* trigonal SnSi5C4Ge2 in P3m1, P_Ge defect (3-fold site), 25% P-doped: AM05 N(E) within ~0.4 eV of EF 0.234 states/eV per atom
* tetragonal intermetallic Pt2CuAl in P4/mmm: PBE N(E) within ~0.4 eV of EF 0.219 states/eV per atom
* RhTe2 in Pa-3: LDA N(E) within ~0.4 eV of EF 0.636 states/eV per atom
* Fe2MoNi2 in C2/m: PBE N(E) within ~0.4 eV of EF 1.036 states/eV per atom, spin polarization P close to the Fermi level -21.61 %, largest local magnetic moment (spin contribution) 2.315 Bohr magnetons, Fe3Ni2–Mo3Ni2 mixing energy (C2/m endmembers as reference) 57.49 meV per atom
* monoclinic Sb4SeS2Te3 in Cm: PBEsol N(E) within ~0.4 eV of EF 0.306 states/eV per atom
* PtPd2Bi3 in R-3c: AM05 N(E) within ~0.4 eV of EF 0.505 states/eV per atom
* monoclinic intermetallic TiMoAl6 in C2/m, V_Al^{0} defect (next to 8 Al, 3 Mo and 1 Ti), cell size N_atoms = 24: r2SCAN N(E) within ~0.4 eV of EF 0.380 states/eV per atom
* trigonal MoSi2C3 in P3m1, B_C defect (site 1 of 6), 1 out of 24: PBE N(E) within ~0.4 eV of EF 0.333 states/eV per atom
* pyrite-type PtSb2 in Pa-3, neutral Sb vacancy, 24-atom cell: PBEsol N(E) within ~0.4 eV of EF 0.313 states/eV per atom
* orthorhombic intermetallic CoNiCu2 in Pmm2: PBEsol N(E) within ~0.4 eV of EF 0.950 states/eV per atom, spin polarization P close to the Fermi level -47.80 %, largest local magnetic moment (spin contribution) 1.716 Bohr magnetons
* tetragonal intermetallic Hf2Au in I4/mmm, V_Au^{0} defect, 27-atom simulation cell, -0.75% equibiaxial strain parallel to (001): PBEsol N(E) within ~0.4 eV of EF 0.541 states/eV per atom
* monoclinic Pt3TeSe5 in Cm, V_Pt^{0} defect (next to 6 Se), cell size N_atoms = 27: PBE+D3(BJ) N(E) within ~0.4 eV of EF 0.317 states/eV per atom